We ran PBEsol ΔSCF on r2SCAN+rVV10 geometries on a surface Ti atom (bonded to 5 O, and to C of the adsorbate; 0.4 Å below the adsorbate-free surface's top heavy atom; one of 2 alike) beside the adsorbed product of the step AlMe2* → AlMe* + Me* (earlier: AlMe3 monomer dissociates at its bond to Me) on clean anatase TiO2(101) (adsorption density 0.86 nm⁻²) (remark: its lab check passed, but had no case like this; its calibration, in a metal, may not carry over; the product may have lower forms; less sure for a transition metal in a compound) and found that its Ti 2p3/2 binding energy (referenced to the vacuum level of the adsorbate-free surface, calibrated to one measured line) is 462.50 eV.